Simulation summary

At the r²SCAN level, B interstitial at the Si-core 30° basal Shockley partial dislocation in silicon carbide (space group P6_3mc) (4H polytype, Burgers vector 1/3⟨1-100⟩, line along ⟨11-20⟩, glide plane (0001), core structure: glide set, with its core atoms paired along the line, one defect per 12.3 Å of line) (remark: this method missed its lab check in Si) shows a dislocation binding energy of the defect with charge +1, positive if attractive of 2.37 eV, a dislocation binding energy of the defect with charge 0, positive if attractive of 2.92 eV and a dislocation binding energy of the defect with charge -1, positive if attractive of 2.66 eV.
According to HSE06 on r2SCAN geometries, substitutional Ge on the As site at the Ga-core undissociated 60° dislocation in gallium arsenide (space group F-43m) (Burgers vector 1/2⟨110⟩, line along ⟨110⟩, glide plane (111), core structure: glide set, with a 5/7 ring and a single period, one defect per 16.0 Å of line) (remark: the same calculation in r2SCAN missed its lab check in Si; includes the potential of a charged line, which depends on the cell) has a defect–dislocation interaction energy, attraction counted as positive, Fermi energy 0.17 eV above the valence band edge of 0.53 eV and a defect–dislocation interaction energy, attraction counted as positive, Fermi energy 1.08 eV above the valence band edge of 0.53 eV.
According to RPBE on PBEsol geometries, Re on Ta's site at the ⟨100⟩ edge dislocation in Ta (space group Im-3m) (Burgers vector ⟨100⟩, line along ⟨011⟩, glide plane (011), one defect per 9.3 Å of line) (remark: the same calculation in r2SCAN missed its lab check) has an Eb to the dislocation, positive if attractive of 0.38 eV.
At the HSE06 on r2SCAN geometries level, Zr dopant on the Si lattice site at the Shockley partial with 90° between its line and Burgers vector in silicon (space group Fd-3m) (Burgers vector 1/6⟨112⟩, line along ⟨110⟩, glide plane (111), core structure: glide set, with the double-period reconstruction, one defect per 15.4 Å of line) (remark: the same calculation in r2SCAN missed its lab check) shows a defect–dislocation interaction energy, attraction counted as positive, Fermi energy 0.09 eV above the valence band edge of 1.52 eV and a defect–dislocation interaction energy, attraction counted as positive, Fermi energy 0.97 eV above the valence band edge of 1.52 eV.